Calculated properties

ZnRh2Se4 (Fd-3m) by r2SCAN+rVV10 -> atomic volume 20.1 Å^3/atom
Ca2ReC2 (Pnma) by r²SCAN -> atomic volume 18.0 Å^3/atom